Computed values

* ZrTaV<sub>2</sub>Ge<sub>2</sub> in P4mm: hybrid DFT (HSE06) density of states N(E) averaged over approximately E<sub>F</sub> ± 0.4 eV 0.323 states/eV per atom
* Pd8Ni3Pt in P1: DFT-PBEsol density of states N(E) averaged over approximately E<sub>F</sub> ± 0.4 eV 1.598 states/eV per atom, DOS spin polarization near E<sub>F</sub> -42.39 %, maximum local spin moment 0.937 μB
* TaW<sub>4</sub>Mo<sub>3</sub> in Pmmm, Cr on the Mo site (site 1 of 2), on 1 of 12 sublattice sites: DFT (r2SCAN) density of states N(E) averaged over approximately E<sub>F</sub> ± 0.4 eV 0.426 states/eV per atom
* WCrO<sub>4</sub> in Cmmm, Bi on the W site, on 1 of 4 sublattice sites: BLYP (remark: not the ground state) density of states N(E) averaged over approximately E<sub>F</sub> ± 0.4 eV 0.230 states/eV per atom, DOS spin polarization near E<sub>F</sub> 45.00 %, net magnetic moment of the simulation cell (spin only) 13.04 μB, maximum local spin moment 2.816 μB
* SrMg11Ni in C2/m: HSE12 density of states N(E) averaged over approximately E<sub>F</sub> ± 0.4 eV 0.427 states/eV per atom
* Ge<sub>9</sub>C in R3m, Al on the Ge site (site 8 of 9), on 1 of 36 sublattice sites: DFT-PBEsol density of states N(E) averaged over approximately E<sub>F</sub> ± 0.4 eV 0.122 states/eV per atom
* Hf<sub>2</sub>Ti<sub>2</sub>CN<sub>3</sub> in P4/mmm, neutral missing N atom (next to 4 Hf and 2 Ti), 32-atom supercell: AM05 density of states N(E) averaged over approximately E<sub>F</sub> ± 0.4 eV 0.366 states/eV per atom
* Ba<sub>2</sub>TaRuO<sub>6</sub> in P4/mmm, P on the O site (next to 2 Ta), on 1 of 24 sublattice sites: DFT-PBEsol density of states N(E) averaged over approximately E<sub>F</sub> ± 0.4 eV 0.335 states/eV per atom, DOS spin polarization near E<sub>F</sub> -20.34 %, net magnetic moment of the simulation cell (spin only) 3.826 μB, maximum local spin moment 0.597 μB
* MgPtPdAg in Pmmm, neutral antisite Mg on the Pt sublattice, 32-atom supercell: HISS density of states N(E) averaged over approximately E<sub>F</sub> ± 0.4 eV 0.216 states/eV per atom
* orthorhombic ruthenium diboride, W on the Ru site, on 1 of 8 sublattice sites: optB88-vdW density of states N(E) averaged over approximately E<sub>F</sub> ± 0.4 eV 0.208 states/eV per atom
* MgNi<sub>9</sub>Sb<sub>2</sub> in P4/mmm: DFT-PBEsol density of states N(E) averaged over approximately E<sub>F</sub> ± 0.4 eV 0.836 states/eV per atom, DOS spin polarization near E<sub>F</sub> -5.70 %, maximum local spin moment 0.146 μB
* C11b Ti<sub>2</sub>Pd, Bi on the Pd site, on 1 of 9 sublattice sites: DFT (r2SCAN) density of states N(E) averaged over approximately E<sub>F</sub> ± 0.4 eV 0.780 states/eV per atom
* La<sub>3</sub>AgAl<sub>3</sub>Ge<sub>2</sub> in P31m, neutral antisite Ge on the Al sublattice, 27-atom supercell: DFT-PBEsol density of states N(E) averaged over approximately E<sub>F</sub> ± 0.4 eV 0.437 states/eV per atom
* Sr<sub>2</sub>Rh<sub>3</sub>Sn in R-3m, Bi on the Sn site, on 1 of 4 sublattice sites: DFT-PBEsol density of states N(E) averaged over approximately E<sub>F</sub> ± 0.4 eV 0.669 states/eV per atom
* Ti<sub>4</sub>Ga<sub>2</sub>AlGe<sub>5</sub> in C2, Zr on the Ti site (12-fold site), on 1 of 16 sublattice sites: hybrid DFT (HSE06) density of states N(E) averaged over approximately E<sub>F</sub> ± 0.4 eV 0.354 states/eV per atom
* Ag3Al5 in P-4m2: mBEEF density of states N(E) averaged over approximately E<sub>F</sub> ± 0.4 eV 0.358 states/eV per atom
* BaCo<sub>2</sub>S<sub>3</sub> in Cmcm, As on the S site (4-fold site), on 1 of 12 sublattice sites: DFT (r2SCAN) density of states N(E) averaged over approximately E<sub>F</sub> ± 0.4 eV 0.546 states/eV per atom, DOS spin polarization near E<sub>F</sub> -14.36 %, net magnetic moment of the simulation cell (spin only) 12.73 μB, maximum local spin moment 1.386 μB
* Y<sub>2</sub>CuGeBi in P6<sub>3</sub>/mmc, neutral missing Y atom, 30-atom supercell: DFT-PBEsol density of states N(E) averaged over approximately E<sub>F</sub> ± 0.4 eV 0.416 states/eV per atom
* Si3C in Cmcm, neutral Si vacancy (next to 2 C), 32-atom cell: DFT (r2SCAN) density of states N(E) averaged over approximately E<sub>F</sub> ± 0.4 eV 0.201 states/eV per atom
* La<sub>2</sub>Cu<sub>4</sub>Zn<sub>3</sub>In in P-4m2: DFT (r2SCAN) density of states N(E) averaged over approximately E<sub>F</sub> ± 0.4 eV 0.629 states/eV per atom
* ordered GeS<sub>1.5</sub>Se<sub>0.25</sub>Te<sub>0.25</sub> in R3m: DFT (r2SCAN) density of states N(E) averaged over approximately E<sub>F</sub> ± 0.4 eV 0.242 states/eV per atom
* Ta<sub>4</sub>Cu<sub>3</sub> in P6/mmm: WC density of states N(E) averaged over approximately E<sub>F</sub> ± 0.4 eV 0.824 states/eV per atom
* ordered Zr<sub>0.5</sub>Ti<sub>0.5</sub>Se<sub>2</sub> in P2/m, W on the Zr site, on 1 of 4 sublattice sites: DFT (r2SCAN) density of states N(E) averaged over approximately E<sub>F</sub> ± 0.4 eV 0.393 states/eV per atom
* Magnéli phase Ti<sub>6</sub>O<sub>11</sub> in P-1, S on the O site (site 3 of 11), on 1 of 22 sublattice sites: DFT-PBEsol density of states N(E) averaged over approximately E<sub>F</sub> ± 0.4 eV 0.551 states/eV per atom, DOS spin polarization near E<sub>F</sub> 4.10 %, net magnetic moment of the simulation cell (spin only) 0.469 μB, maximum local spin moment 0.061 μB